Simulation summary

compound  space group  case  theory  remark  result  expt.
V2Rh3  I4/mmm  -  r2SCAN meta-GGA  -  atomic volume 13.6 Å³/atom  -
GaB2P2Sb  P3m1  -  WC  -  computed direct gap Eg,dir 0.532 eV  -
tin ditelluride (SnTe2)  P6_3mc, hexagonal  -  r2SCAN+rVV10  -  ρ_calc 6.492 g/cm3; ⟨dNN⟩ 2.969 Å; unit cell dimension a 4.159 Å; lattice constant c 12.77 Å; average nearest-neighbor distance at the 6-coordinate Sn site 2.971 Å  -
RhMn  Pm-3m  -  DFT-LDA  -  bulk elastic modulus 229 GPa  -
Cu2CdPbS3Te  Cm  -  PET-OMat-S (machine-learned potential)  without LO-TO splitting  highest phonon wavenumber at q = 0 (without LO–TO splitting) 263 1/cm  -
Cl2 Nb1 Se2  -  sheet, -1% in-plane uniaxial strain perpendicular to the shortest lattice vector  DFT-LDA  -  electron affinity 4.34 eV  -
hexagonal tantalum diboride  -  -  RPA@r2SCAN  -  E_f -0.67 eV per atom  formation enthalpy -50.2 kcal/mol
K3BiAs6Se12  P-3  +2% uniaxial strain along [1-100]  PET-OMAD-S+D3(BJ) (machine-learned potential)  -  E_strained − E_unstrained 1.290 meV per atom; σ_uniaxial (tensile > 0) 0.826 GPa  -